{"compound": "amorphous InGaZnO4 (cooled at 3 K/ps)", "system": "Ga atom (neighbours O at 1.83, 1.85 and 1.90 Å; nearest metal Ga at 3.12 Å; 1.83 Å from the defect) with the most spin in its sphere at an O vacancy (charge +1; the missing O was bonded to 1 Ga and 3 Zn; nearest metals Ga at 1.8 Å, Zn at 2.1 Å, Zn at 2.9 Å, Zn at 3.1 Å and Ga at 3.3 Å)", "method": "LAK on r²SCAN geometries", "remark": "a learned potential made the glass; it may ionize in a larger cell; this form is never the stable one in HSE06", "integrated s spin density within the atom's PAW sphere [electrons]": 0.119, "p component of the local spin magnetization in the PAW sphere [electrons]": 0.113, "d-projected spin population within the atomic PAW sphere [electrons]": -0.001}